r2SCAN gives Sr₂N₂S (C2/c, no. 15) a density ρ of 3.814 g cm⁻³, an average nearest-neighbor distance ⟨dNN⟩ of 2.079 Å, a cell length a of 14.22 Å, a b-axis lattice constant of 4.151 Å, a unit-cell edge length c of 7.128 Å and an angle between the a and c axes of the conventional cell of 103.1 degrees.
r2SCAN gives AuSi4As2 (C2/m) a density ρ of 5.646 g cm⁻³, an average nearest-neighbor distance ⟨dNN⟩ of 2.400 Å, a cell length a of 13.42 Å, a b-axis lattice constant of 3.557 Å, a unit-cell edge length c of 6.139 Å and an angle between the a and c axes of the conventional cell of 112.8 degrees.
As measured, CsCaI3 (Pnma) has a density of 4.1 g/cm³ (single crystal). HSE06 predicts that cesium calcium iodide (Cmcm, no. 63) has a density ρ of 4.034 g cm⁻³, an average nearest-neighbor distance ⟨dNN⟩ of 3.299 Å, a cell length a of 4.687 Å, a b-axis lattice constant of 16.17 Å, a unit-cell edge length c of 12.03 Å and an average of the 6 shortest interatomic distances from the Ca site of 3.165 Å.
r²SCAN+D3(BJ) gives lead(IV) iodide (I4̄2m, no. 121) a density ρ of 5.178 g cm⁻³, an average nearest-neighbor distance ⟨dNN⟩ of 2.790 Å, a cell length a of 6.149 Å, a unit-cell edge length c of 12.12 Å and an average of the 4 shortest interatomic distances from the Pb site of 2.790 Å.
r²SCAN+rVV10 gives Ni₂BrCl₃ (P1̄, no. 2) (P-1 order with 43% unlike pairs) a density ρ of 3.976 g cm⁻³, an average nearest-neighbor distance ⟨dNN⟩ of 2.212 Å, a cell length a of 6.661 Å, a b-axis lattice constant of 6.759 Å and a unit-cell edge length c of 7.117 Å.
PBEsol gives Eu2CuAu3Si4 (C222) a density ρ of 9.919 g cm⁻³, an average nearest-neighbor distance ⟨dNN⟩ of 2.565 Å, a cell length a of 5.964 Å, a b-axis lattice constant of 10.11 Å, a unit-cell edge length c of 5.946 Å and an average of the 5 shortest interatomic distances from the Si site of 2.473 Å.
PBEsol predicts that Mg₃Co₂ (P3̄m1, no. 164) has a density ρ of 3.782 g cm⁻³, an average nearest-neighbor distance ⟨dNN⟩ of 2.459 Å, a cell length a of 4.297 Å, a unit-cell edge length c of 5.239 Å and an average distance from the Mg site to the atoms in its nearest-neighbour shell of 2.811 Å.
r2SCAN predicts that GaNb₂ (I4/mmm, no. 139) has a density ρ of 8.263 g cm⁻³, an average nearest-neighbor distance ⟨dNN⟩ of 2.820 Å, a cell length a of 3.437 Å, a unit-cell edge length c of 8.694 Å and an average of the 10 shortest interatomic distances from the Ga site of 2.840 Å.